tetragonal SrB2C2 (space group I4/mcm) by r²SCAN -> theoretical density 3.723 g/cc, average nearest-neighbor distance 1.810 Å, lattice parameter a 5.399 Å, unit-cell parameter c 8.158 Å, mean bond length at the Sr site for 16-fold coordination 2.899 Å
tetragonal ZrTiAg (space group I4mm), uniaxial strain ε = -2% along [100] by LDA -> calculated bandgap 0.00 eV
hexagonal Be5Ti (space group P6/mmm), same cell size and shape as Be5Hf by HISS -> mean density of states in a window of roughly ±0.2 eV centred on EF 0.238 states/eV per atom
Sr2PdPtPb6 (space group Amm2) by PBEsol -> mean atomic volume 28.6 Å³ per atom
rhombohedral Li2MgZnN2 (space group R3m), shear strain of +1.5% between the [11-20] and [1-100] directions by r²SCAN (remark: without LO-TO splitting) -> highest-frequency Γ mode without LO–TO splitting 567 cm-1
ScInAl2N4 (space group C2/m), +1.6% biaxial strain in the (100) plane by PET-OMat-S (machine-learned potential) -> total energy per atom referenced to zero strain 7.573 meV per atom, avg. in-plane stress (+ = tension) 7.152 GPa
rhombohedral Te2Se (space group R3m), -2% biaxial strain parallel to (0001) by MACE-MPA-0+D3(BJ) (machine-learned potential) -> total energy per atom referenced to zero strain 4.801 meV per atom, avg. in-plane stress (+ = tension) -1.346 GPa
rhombohedral Zn5SSe2Te2 (space group R3m) by PBEsol -> E_form -0.32 eV/atom
In2SeS (space group P2/m) by HSE06+D3(BJ) -> hole effective mass (harmonic mean over directions) 0.284 m0, isotropic shear modulus μ (Hill approximation) 17.88 GPa, Hill-averaged Young's modulus 45.67 GPa, highest Gamma-point phonon wavenumber of the calculated cell 306.6 cm-1, mixing energy relative to InS and InSe in the R-3m structure 2.875 meV per atom, isotropic Poisson ratio (VRH) 0.277
cubic TaNb3Ni4Ga4 (space group P-43m) by HSE06 -> theoretical density 8.748 g/cc, average nearest-neighbor distance 2.466 Å, lattice parameter a 5.696 Å, mean bond length at the Ta site for 4-fold coordination 2.466 Å, mean bond length at the Nb site for 4-fold coordination 2.467 Å
orthorhombic lutetium monosilicide (space group Cmcm) by PBEsol -> wavenumber of the lowest-lying optical phonon at the Brillouin zone centre (negative if imaginary) 109.9 cm-1
hcp titanium, shear strain of +3% between the [11-20] and [1-100] directions by PBEsol+DMFT -> maximum long-time d-shell magnetic moment in the paramagnetic phase 0.127 μB, maximum short-time (τ = 0) d-shell moment 1.679 μB, quasiparticle mass enhancement factor m*/mb 1.210